Formula & Space group & Case & Method & Remark & Highest zone-center phonon [cm⁻¹] \\
\hline
pyrochlore Lu2Ti2O7 & Fd-3m & -0.5% biaxial strain in the (001) plane & DFT-r2SCAN & without LO-TO splitting & 810 \\
CuPN$_{2}$ & No. 122 & (110) plane strained biaxially by -2.4%, remaining dimensions unchanged & DFT-PBEsol & without LO-TO splitting & 1028 \\
Ni$_{2}$AgIn & No. 123 & - & DFT-r2SCAN & without LO-TO splitting & 226 \\
scandium(III) iodide & No. 148 & - & r²SCAN+D3(BJ) & without LO-TO splitting & 256 \\
gallium orthovanadate & No. 13 & lattice fixed to that of GaTaO$_{4}$ & DFT-PBEsol & without LO-TO splitting & 731 \\
Sc$_{2}$Ni$_{2}$Sn & No. 65 & - & DFT-HSE06 & without LO-TO splitting & 225 \\
Cu$_{3}$Au$_{2}$Sn & No. 12 & -2% equibiaxial strain in (010) & PET-OMAD-S (machine-learned potential) & without LO-TO splitting & 186 \\
Ba$_{2}$NiLi & No. 160 & - & DFT-r2SCAN & without LO-TO splitting & 313 \\
SrGeTe2 & R-3m & - & DFT-PBEsol & without LO-TO splitting & 152 \\
Nb2ZnC & P63/mmc & - & DFT-r2SCAN & without LO-TO splitting & 648 \\
CaYSeS & No. 160 & strained +3.6% in shear between [0001] and [1$\bar{1}$00] & DFT-HSE06 & without LO-TO splitting & 296 \\
Pb$_{6}$CdSTe$_{6}$ & No. 160 & - & DFT-r2SCAN & without LO-TO splitting & 189 \\
cubic double perovskite strontium aluminum tantalate & - & - & SG4 & without LO-TO splitting & 856 \\
elemental fluorine & No. 12 & at a pressure of 3 GPa & optB86b-vdW & without LO-TO splitting & 947 \\
Zr2AgAl3 & R-3m & - & DFT-HSE06 & without LO-TO splitting & 455 \\
AgICl6 & Fm-3m & - & DFT (LDA) & without LO-TO splitting & 277 \\